formula & symmetry & case & theory & phonon frequency at 50% of cumulative κ$_{lat}$ (grain size 100 nm) [1/cm] & phonon frequency at 90% of cumulative κ$_{lat}$ (grain size 100 nm) [1/cm] \\
\hline
InBiTe$_{2}$ & R3m & at 300 K & r²SCAN+rVV10 & 33 & 92 \\
MnSnO3 & R3c & at 600 K & r²SCAN+U & 89 & 241 \\
SrMg(SO4)2 & R-3 & at 300 K & r²SCAN & 88 & 235 \\
La5Mo2O12 & P1 & at 300 K & r²SCAN+U & 63 & 160 \\